At the r2SCAN+rVV10 level, S2SbTe3Y6 (#12) shows an Y–S nearest-neighbor distance of 2.77 Å, an Y–Sb nearest-neighbor distance of 2.96 Å and an Y–Te nearest-neighbor distance of 3.03 Å.
According to r2SCAN+rVV10, O8S2Si (#12) has a S–O nearest-neighbor distance of 1.41 Å and a Si–O nearest-neighbor distance of 1.77 Å.
According to r2SCAN+U, Cr2O6ScV (#146) has a Cr–O nearest-neighbor distance of 1.97 Å, a V–O nearest-neighbor distance of 2.00 Å and a Sc–O nearest-neighbor distance of 2.03 Å.
At the r²SCAN level, Ge2LaNi5 (#71) shows a Ni–Ge nearest-neighbor distance of 2.28 Å and a La–Ge nearest-neighbor distance of 3.05 Å.
At the r2SCAN+rVV10 level, C22H24Cl2Cu2F2N4O12 (#2) shows an O–Cl nearest-neighbor distance of 1.45 Å and a N–Cu nearest-neighbor distance of 1.87 Å.
According to r²SCAN, La3Sn12Y (#123) has a shortest Sn–Sn distance of 3.31 Å, an Y–Sn nearest-neighbor distance of 3.31 Å and a La–Sn nearest-neighbor distance of 3.38 Å.
At the r²SCAN level, H8LaLiZn2 (#147) shows a Zn–H nearest-neighbor distance of 1.60 Å, a Li–H nearest-neighbor distance of 1.92 Å and a La–H nearest-neighbor distance of 2.45 Å.
At the r²SCAN level, F4KTlZn (#107) shows a Zn–F nearest-neighbor distance of 2.00 Å, a Tl–F nearest-neighbor distance of 2.71 Å and a K–F nearest-neighbor distance of 2.75 Å.
According to r²SCAN, AlCa2Ga2Pd5 (#127) has a Pd–Ga nearest-neighbor distance of 2.49 Å, a Pd–Al nearest-neighbor distance of 2.67 Å and a Ca–Ga nearest-neighbor distance of 2.86 Å.
At the r²SCAN level, hexagonal terbium indate (#185) shows an In–O nearest-neighbor distance of 2.08 Å and a Tb–O nearest-neighbor distance of 2.29 Å.
At the r²SCAN level, As8Fe3Rh (#10) shows a Fe–As nearest-neighbor distance of 2.34 Å and a Rh–As nearest-neighbor distance of 2.47 Å.
At the r2SCAN+U level, CrF5V (#15) shows a V–F nearest-neighbor distance of 1.91 Å and a Cr–F nearest-neighbor distance of 1.95 Å.
According to r²SCAN, Na2BrCl (R-3m) has a Na–Cl nearest-neighbor distance of 2.84 Å and a Na–Br nearest-neighbor distance of 2.94 Å.
At the r2SCAN+rVV10 level, Br6LiPb2Rb (#146) shows a Li–Br nearest-neighbor distance of 2.80 Å, a Pb–Br nearest-neighbor distance of 2.95 Å and a Rb–Br nearest-neighbor distance of 3.27 Å.
At the r²SCAN level, Mg4S5Y (#139) shows a Mg–S nearest-neighbor distance of 2.57 Å and an Y–S nearest-neighbor distance of 2.65 Å.
According to r2SCAN+U, Cs2AcNp3O12 (C2/m) has a Np–O nearest-neighbor distance of 1.81 Å, an Ac–O nearest-neighbor distance of 2.63 Å and a Cs–O nearest-neighbor distance of 2.91 Å.
According to r²SCAN, HfNi9V2 (#123) has a shortest Ni–Ni distance of 2.49 Å, a V–Ni nearest-neighbor distance of 2.49 Å and a Hf–Ni nearest-neighbor distance of 2.54 Å.
At the r²SCAN level, Co4La3Ni2 (#12) shows a shortest Co–Co distance of 2.24 Å, a Co–Ni nearest-neighbor distance of 2.29 Å, a La–Co nearest-neighbor distance of 3.07 Å and a La–Ni nearest-neighbor distance of 3.09 Å.
According to r²SCAN, CuP2 (copper diphosphide) (#33) has a shortest P–P distance of 2.18 Å and a Cu–P nearest-neighbor distance of 2.25 Å.
According to r²SCAN, Au2GaLa5 (#140) has a shortest Au–Au distance of 3.13 Å, a La–Au nearest-neighbor distance of 3.17 Å and a La–Ga nearest-neighbor distance of 3.37 Å.
At the r2SCAN+U level, Cl4Li2Ni (#65) shows a Ni–Cl nearest-neighbor distance of 2.42 Å and a Li–Cl nearest-neighbor distance of 2.54 Å.
At the r²SCAN level, La2PdSi3 (#44) shows a shortest Si–Si distance of 2.37 Å, a Pd–Si nearest-neighbor distance of 2.41 Å, a La–Si nearest-neighbor distance of 3.20 Å and a La–Pd nearest-neighbor distance of 3.21 Å.
At the r²SCAN level, S6UY3 (#11) shows an Y–S nearest-neighbor distance of 2.66 Å and a U–S nearest-neighbor distance of 2.88 Å.
At the r²SCAN level, Mg3Ir (P63/mmc) shows a Mg–Ir nearest-neighbor distance of 2.63 Å.